First-principles data

monoclinic (P21/c) ZrO2 (clamped to the polar phase's (001) plane at +2% biaxial strain, in its own lowest orientation) was studied in r2SCAN (remark: not checked against measurements), where its energy above the polar Pca2_1 film equals -81.5 meV per formula unit. bond scission in CCHC* to give CHC* and a carbon adatom on Rh(111) with a pre-existing oxygen adlayer of 13.9 atoms per nm² (in-plane cell area 1.01 nm²) was studied in harmonic transition-state theory on optB88-vdW//rev-vdW-DF2 (remark: the same calculation in rev-vdW-DF2 missed its lab check on clean surfaces' barriers; an adsorbed atom has sunk below the surface; the saddle has no imaginary mode on a rigid slab; the surface itself rearranges; the layer rearranges into a higher form than its reference, and a lower one may exist; the barrier may be too low, as DFT didn't follow the whole path), where its log10 of the reverse rate constant in s⁻¹ at 300 °C, per site at unit coverages equals -3.9. Within PBEsol, YPd2Al (P63/mmc) (r2SCAN structure) is found to have a ⟨v<sub>F</sub>⟩ of 6.01 ×10⁵ m/s. Within HSE06, oxygen interstitial defect in a-Ga-Zn-O, Ga/Zn = 1/5 (at a site where it rests at charge 0 as a peroxide ion, with O bonded to Zn at 2.03 Å, Zn at 2.04 Å, Zn at 2.06 Å, and O bonded to Zn at 1.93 Å, Zn at 2.10 Å, Fermi level at the conduction band minimum, against ½O2) (remark: a learned potential made the glass; not checked against measurements, and a related check on crystals missed; one site in one model) is found to have a defect formation energy, q = 0 of 0.65 eV and a defect formation energy, q = -2 of -1.21 eV. Within PBEsol on rescaled r²SCAN geometries, an unsupported (100) film with a thickness of 1.1 nm, made of Mo (Im-3m, cubic) (7 layers of atoms, upper face decorated with ordered fluorine adatoms (10.1 nm⁻²), J ∥ [001], T = 300 K) (remark: not checked against measurements) is found to have a ballistic Landauer conductance per unit width at μ − E<sub>F</sub> = -0.2 eV of 12.5 G₀/nm, a ballistic Landauer conductance per unit width at μ − E<sub>F</sub> = -0.1 eV of 12.7 G₀/nm, a ballistic Landauer conductance per unit width at μ − E<sub>F</sub> = +0.1 eV of 13.9 G₀/nm and a ballistic Landauer conductance per unit width at μ − E<sub>F</sub> = +0.2 eV of 13.6 G₀/nm. Within r²SCAN+rVV10, monoclinic (P21/c) Hf0.5Zr0.5O2 with Zn on 3.12% of the cation sites and compensating vacancies on 1.56% of the O sites (clamped to the polar phase's (111) plane at 0% biaxial strain, in its own lowest orientation, one quasi-random Zr16Hf15ZnO63 cell) (remark: the monoclinic phase is strongly distorted) is found to have an average effective coordination number of O of 3.2 and an average bond length l<sub>av</sub> of O of 2.123 Å. Within r²SCAN+rVV10, tetragonal (P42/nmc) HfO2 with Er on 6.25% of the cation sites and compensating vacancies on 1.56% of the O sites (clamped to the polar phase's (001) plane at 0% biaxial strain, in its own lowest orientation, one quasi-random Hf30Er2O63 cell) (remark: not checked against measurements; the tetragonal cell is distorted, and is tetragonal only on average) is found to have a shortest cell edge in the pseudocubic setting of 5.032 Å, an intermediate-length cell edge in the pseudocubic setting of 5.079 Å and a longest pseudocubic lattice constant of 5.244 Å. Within ωB97M-V/SMD//B3LYP-D4, the fourth intermediate in the aqueous cleavage of the Si-N bond of Si(NH2)2-NH in the ring Si(NH2)2NH(SiH2NH)2 (a cluster model of silicon nitride) by acid hydrolysis with H3O⁺ (3 further explicit waters, etchant at 1 mol/L, associative path; at this point: adduct) is found to have a Wiberg index of the scissile Si–N bond to the leaving group of 0.50, an IAO charge on the central Si atom of 1.75 e, an IAO charge on the leaving N of -0.97 e and a new-bond Si–O Wiberg index of 0.80. Within G0W0 from r²SCAN + r²SCAN relaxation energies, a B-on-In substitution in cubic In<sub>2</sub>O<sub>3</sub> (Wyckoff 24d, CN = 6 (O), d<sub>avg</sub> = 2.19 Å) (remark: the carriers may be the host's own; a charge may not be stable; the host's gap may be too narrow; the carriers probably lie mostly on the host's atoms; not converged with the cell's size; not checked against measurements) is found to have a (2+/3+) charge transition level above the VBM of 0.19 eV. Within r²SCAN+rVV10, the reaction AsH2* + H* → AsH* + H2(g) (elimination from an adsorbed fragment; the group's H leaves with the other site's H) at the two atoms of one dimer (Ge-AsH2 and Ge-H) on otherwise H-saturated Si(001)(2×1) (A = 2.36 nm² per surface cell) (remark: not checked against measurements) is found to have a reaction energy to the separated products at the best site found of 0.85 eV. Sr/Sn co-substituted wurtzite GaN with cation-site fractions of 4.17% Sr and 4.17% Sn (zero stress, single Ga<sub>44</sub>Sr<sub>2</sub>Sn<sub>2</sub>N<sub>48</sub> SQS, monodomain state) was studied in r²SCAN+rVV10 (remark: not checked against measurements), where its stiffness coefficient C11 equals 328 GPa, its stiffness coefficient C12 equals 131 GPa, its stiffness coefficient C13 equals 101 GPa, its stiffness coefficient C33 equals 354 GPa and its stiffness coefficient C44 equals 86 GPa. A C atom (in C14H17Ru; bonded to 3 C and Ru; C-C 1.43 to 1.50 Å, C-Ru 2.17 Å) of the adsorbed product of the step Ru(EtCp)2 → C14H17Ru* + H* (Ru(EtCp)2 dissociates at a C-H bond of an ethyl's CH3) on bare Ru(0001) (coverage 0.99 per nm²) was studied in r²SCAN+rVV10 (remark: the product may have lower forms), where its height along the surface normal, measured from the adsorbate-free slab's topmost heavy atom equals 5.8 Å. Within LDA, wz-AlN with a cation-site Y concentration of 8.33% ((0001) thin film under -2% biaxial strain, one quasirandom Al<sub>44</sub>Y<sub>4</sub>N<sub>48</sub> supercell) (remark: the same calculation in r2SCAN+rVV10 missed its lab check) is found to have a high-frequency dielectric constant perpendicular to the c axis of 4.74 and a high-frequency relative permittivity ε<sub>∞</sub> along c of 4.96. W(NtBu)2(NMe2)2 adsorbed on bare NiSi(010), in the setting Pnma, whose b is the shortest axis (non-dissociative adsorption, θ = 0.44 nm⁻²) was studied in rev-vdW-DF2 (remark: partly dissociated, with a bond stretched by over 18%; the thin slab distorts; the surface is metastable, as it has a lower form), where its shortest adsorbate–surface W–Ni distance equals 2.56 Å. An O atom (bonded to 2 In, 1 Ga and 1 Zn; to 1 In, 1 Ga and 1 Zn without the defect; 2.72 Å from the defect) at interstitial H (charge -1; as H on metal; nearest metals Zn at 1.8 Å, In at 1.8 Å, In at 2.6 Å, In at 3.2 Å and Ga at 3.3 Å) in am-InGaZnO<sub>4</sub> was studied in LAK on r²SCAN geometries (remark: such values missed their lab check; a learned potential made the glass; usually not the lowest form at this charge; includes a lasting rearrangement of the glass; the sign means little, as η is near 1), where its electric quadrupole coupling constant C_Q of the O-17 nucleus equals -2.31 MHz. Within transition-state theory on HSE06-D3(BJ)//r²SCAN+rVV10, the reaction [C4H9O3P]H* + HfI4 → [C4H9O3P]HfI3* + HI at a full inhibitor layer of butylphosphonic acid (bound by BuPO3H2 + OH* → PC4H10O3* + H2O; 3.4 per nm²), less one molecule per cell, on amorphous SiO2 with 4.1 OH per nm² (1.45 nm² cell, gas at 10 Pa) (remark: not checked against measurements; a chelated product may be lower; from a constrained structure, not a true saddle; one patch of a glass that a learned potential made; the products lie above the transition state; the slab has a lower form; with estimated vibrations) is found to have a log10(net TOF / s⁻¹) at 150 °C, without competing reactions of 1.9, a log10(net TOF / s⁻¹) at 250 °C, without competing reactions of 3.9 and a log10(net TOF / s⁻¹) at 350 °C, without competing reactions of 3.9. Within r2SCAN, the migration of a substitutional Cr impurity atom into a neighboring V_Al in Al (Fm-3m, cubic) (jump distance 2.83 Å, fractional displacement (0, 0.5, 0.5)) (remark: not checked against measurements) is found to have an activation barrier for the jump of 1.16 eV. An O atom (bonded to 2 Ga and 1 Zn; 3.04 Å from the defect) at an O vacancy holding two H (charge 0; as two H on metals; the missing O was bonded to 3 Ga; nearest metals Ga at 1.8 Å, Ga at 2.0 Å, Ga at 2.4 Å, Ga at 2.8 Å and Zn at 3.2 Å) in amorphous In-Ga-Zn oxide (In:Ga:Zn = 1:4:1) was studied in r2SCAN (remark: not checked against measurements; a learned potential made the glass; with the core hole its sign may differ), where its initial-state O 1s binding energy relative to the average for oxygen in the defect-free film equals -0.39 eV and its initial-state ΔBE(O 1s) vs. the same atom without the defect equals 0.06 eV. A Mo interstitial in baddeleyite-type HfO<sub>2</sub> (N↑ − N↓ equivalent to 1 μB at q = +3 and 2 μB at q = +2, higher-lying local minimum at q = +2) was studied in DD-r²SCAN (remark: a lower electronic state was found; such values missed their lab check), where its emission FWHM at 0 K for electron capture in charge state +3 equals 0.46 eV. Within r2SCAN, V_O with added H near the a-Al<sub>2</sub>O<sub>3</sub>/a-InGa<sub>3</sub>Zn<sub>2</sub>O<sub>8</sub> interface (within non-crystalline Al<sub>2</sub>O<sub>3</sub>, 0.7 Å from interface no. 1) (remark: one site in one model; shallow levels aren't counted; the passivant doesn't stay bonded at the defect; includes a wider rearrangement of the stack) is found to have a stable charge state across the a-InGa<sub>3</sub>Zn<sub>2</sub>O<sub>8</sub> band gap of 3 e. Within rev-vdW-DF2, CHNH* → CH* + NH* on Si/Ti-terminated Ti<sub>5</sub>Si<sub>3</sub>(0001) (remark: this method missed its lab check; the program warned about an electronic state) is found to have a reaction barrier measured from the adsorbed reactant of 1.02 eV. Within r²SCAN ΔSCF, the complex formed by a substitutional B impurity and a Ni interstitial in c-Si (charge -1, atom: B with 1 Ni at 2.02 Å and 4 Si at 2.03 to 2.14 Å, part of the defect) (remark: such values missed their lab check, which had only other elements; one k-point can split like atoms by about 0.3 eV) is found to have a B 1s XPS chemical shift vs. B on the Si site (q = -1) of 0.26 eV, an initial-state B 1s binding-energy shift with respect to the B_Si defect with charge -1 of 0.29 eV and a core-hole screening contribution to the B 1s binding-energy shift with respect to substitutional B_Si with charge -1 of -0.03 eV. the reaction Ta(N(CH3)2)2(NH2)* → Ta(N(CH3)2)2* + NH2* on N-terminated ε-TaN(10-11) was studied in rev-vdW-DF2 (remark: this method missed its lab check), where its reaction barrier measured from the adsorbed reactant equals 0.73 eV. the gas-phase dissociative ionization e⁻ + BHEt2 → BEt2 + H⁺ + 2 e⁻ was studied in CCSD(T)//ωB97X-D3(BJ) (remark: not checked against measurements), where its thermochemical onset at 0 K equals 18.01 eV. gaseous MoCl3Br2 (name: dibromotrichloromolybdenum) was studied in binary-encounter-Bethe (BEB) theory on Hartree-Fock orbitals with an ωB97M-V threshold (remark: not checked against measurements; its ionization threshold is unsure; Hartree-Fock's electronic state may differ from DFT's), where its Maxwellian EII rate coefficient at kT_e = 2 eV equals 3.8e-16 m³/s, its Maxwellian EII rate coefficient at kT_e = 3 eV equals 3.6e-15 m³/s, its Maxwellian EII rate coefficient at kT_e = 5 eV equals 2.6e-14 m³/s and its Maxwellian EII rate coefficient at kT_e = 10 eV equals 1.4e-13 m³/s. the conversion of NH* + O* to OH* + N* over δ-Ni<sub>2</sub>Si(100) with Ni termination (b the shortest axis, c the longest) was studied in harmonic transition-state theory on rev-vdW-DF2 (remark: this method missed its lab check on barriers), where its log₁₀(k<sub>1</sub>/s⁻¹), forward step, per site with θ = 1 for each adsorbed reactant, T = 200 °C equals 6.2, its log₁₀(k<sub>1</sub>/s⁻¹), forward step, per site with θ = 1 for each adsorbed reactant, T = 300 °C equals 7.3, its log₁₀(k<sub>1</sub>/s⁻¹), forward step, per site with θ = 1 for each adsorbed reactant, T = 400 °C equals 8.1 and its log10 of the reverse rate constant in s⁻¹ at 300 °C, per site at unit coverages equals 10.8. Within r²SCAN+rVV10, the removal of one surface atom as AlCl3(g) on HCl-modified α-Al<sub>2</sub>O<sub>3</sub>(0001) (2.9 molecules/nm² adsorbed on the bare surface) (surface area of 1.37 nm² per cell) (remark: not checked against measurements; an upper bound) is found to have a ΔE<sub>removal</sub> at the most favorable site found, with any ligands drawn from the surface of 7.35 eV. Within r²SCAN+rVV10, a freestanding (10-10)-oriented film of wurtzite GaN (P63mc, 6 cation layers thick) (2×1 in-plane cell, uptake of 1 H<sub>2</sub>O per face per 33 Å²) (remark: the same calculation in HSE06 missed its lab check; sensitive to the arrangement of H; the k-mesh can miss a band edge) is found to have an ionisation energy from the bulk band edge (mean of both faces) of 4.52 eV. a single oxygen vacancy with 2 extra H near the amorphous SiO<sub>2</sub>/amorphous InGaZnO<sub>4</sub> heterointerface (model 2) (within non-crystalline SiO<sub>2</sub>, 0.5 Å from interface no. 2) was studied in r2SCAN (remark: one site in one model; shallow levels aren't counted; the passivant doesn't stay bonded at the defect; includes a wider rearrangement of the stack), where its q(E<sub>F</sub> = E<sub>VBM</sub>), a-InGaZnO<sub>4</sub> equals 4 e and its stable defect charge for the Fermi level at the bottom of the conduction band of amorphous InGaZnO<sub>4</sub> equals 2 e. Mg on Si's site in 4H-SiC (P63mc) (4H polytype, charge -1, spin 1/2, on the quasi-cubic site of Si, about Cs symmetry, nucleus: C with 4 Si at 1.87 to 1.90 Å, 5.92 Å from the atom with the most spin, mean of 2 alike) was studied in HSE06, where its A<sub>iso</sub>(¹³C) equals 2.08 MHz, its b(¹³C) (where A∥ = a + 2b) equals 2.63 MHz, its spin-up minus spin-down electron count in the atom's Voronoi cell equals 0.021 electrons and its p-orbital spin population in the atom's PAW sphere equals 0.014 electrons. A Ga atom (bonded to 4 O; 3.44 Å from the defect) at interstitial H (charge -1; as H on metal; nearest metals In at 1.9 Å, In at 2.3 Å, In at 2.9 Å, Ga at 3.1 Å and Ga at 3.4 Å) in In-Ga-Zn oxide (amorphous, 10:1:1 metal atomic ratio) was studied in r2SCAN (remark: such values missed their lab check; a learned potential made the glass; usually not the lowest form at this charge), where its gallium-71 quadrupolar coupling C_Q equals -10.0 MHz and its quadrupole asymmetry parameter η equals 0.48. Within ωB97M-V//PBE0-D3(BJ), the gas-phase reaction Ge(SiH3)Cl3 → GeCl3 + SiH3 is found to have a BDE at 298 K of 294.1 kJ/mol, a ΔG (298 K, 1 bar) of 245 kJ/mol, a ΔG (500 K, 1 bar) of 211 kJ/mol and a ΔG (700 K, 1 bar) of 177 kJ/mol.